NaGaBi [C2/m] (+1.2% shear strain between [100] and [010]) was studied in PBEsol, where its DOS near EF (about ±0.2 eV) equals 0.125 states/eV per atom, its energy difference ΔE with respect to the unstrained lattice equals 0.098 meV/atom and its shear component of the stress tensor equals 0.089 GPa.

AuSb2 [Fm-3m] (on the lattice of AuAl2) was studied in PBEsol, where its DOS near EF (about ±0.2 eV) equals 0.474 states/eV per atom, its Fermi velocity averaged over the Fermi surface equals 9.589 10⁵ m/s, its second-order elastic constant C11 equals 359.2 GPa, its second-order elastic constant C12 equals 366.2 GPa and its second-order elastic constant C44 equals -24.82 GPa.

Within OFR2, trigonal MoNi3Si5 (molybdenum nickel silicide) [P3m1] is found to have a DOS near EF (about ±0.2 eV) of 0.374 states/eV per atom.

cubic Ta3Os intermetallic [Pm-3n] was studied in mBEEF, where its DOS near EF (about ±0.2 eV) equals 0.561 states/eV per atom.

Within vdW-DF-cx, tetragonal TiNbSb (titanium niobium antimonide) [I4mm] is found to have a DOS near EF (about ±0.2 eV) of 0.622 states/eV per atom, a Fermi velocity averaged over the Fermi surface of 3.650 10⁵ m/s, a Hill shear modulus of 80.64 GPa, a Hill-averaged Young's modulus of 204.7 GPa, a second-order elastic constant C11 of 228.0 GPa and a second-order elastic constant C12 of 109.3 GPa.

Within M06-SX, TlSnBi [I4mm] is found to have a DOS near EF (about ±0.2 eV) of 0.474 states/eV per atom and a Fermi velocity averaged over the Fermi surface of 11.19 10⁵ m/s.

Within r2SCAN, tetragonal V5ReRu4 intermetallic [P4/mmm] is found to have a DOS near EF (about ±0.2 eV) of 1.340 states/eV per atom, a Hill shear modulus of 106.3 GPa, a Hill-averaged Young's modulus of 282.6 GPa, a second-order elastic constant C11 of 408.9 GPa, a second-order elastic constant C12 of 213.3 GPa and a second-order elastic constant C13 of 208.7 GPa.

Within r2SCAN, orthorhombic TaW3Cu2 intermetallic [Cmmm] (+1.5% [010] uniaxial strain) is found to have a DOS near EF (about ±0.2 eV) of 0.672 states/eV per atom, an energy difference ΔE with respect to the unstrained lattice of 2.702 meV/atom and a σ (uniaxial, tension positive) of 4.031 GPa.